First-principles data

formula	case	method	remark	TS energy relative to separated reactants [eV]	activation energy E_a referenced to the adsorbed state [eV]
amorphous SiO₂ surface with an OH density of 4.1 nm⁻²	reaction O-[C3H9Si]* + Ru(EtCp)2 → O-Ru(EtCp)* + [C3H9Si]EtCp (Ru(EtCp)2 = bis(ethylcyclopentadienyl)ruthenium) at a full inhibitor layer of (dimethylamino)trimethylsilane (bound by SiMe3(NMe2) + H* → SiC3H9* + C2H7N; 2.8 per nm²), less one molecule per cell,, surface cell area 1.45 nm²	rev-vdW-DF2//r2SCAN+rVV10	not checked against measurements; a higher saddle may lie on the way; from a constrained structure, not a true saddle; one patch of a glass that a learned potential made; the slab has a lower form	3.25	3.93
clean copper (111) surface	reaction Hf(NMe2)4 → Hf(NMe2)3* + NMe2* (Hf(NMe2)4 = tetrakis(dimethylamido)hafnium) at a full inhibitor layer of methanesulfonic acid (bound by MeSO3H → CH3SO3* + ½ H2; 5.4 per nm²), surface cell area 1.48 nm²	r2SCAN+rVV10	not checked against measurements; a lower path may exist; the inhibitors move aside, over an unknown barrier; the reference layer relaxed to a lower form	0.77	1.41